Simulation summary

formula  symmetry  theory  shortest interatomic distance d_min [angstrom]
monoclinic LaTaO4  -  DFT-PBEsol  1.924
LaYCrN4  P21/m  DFT-r2SCAN  1.702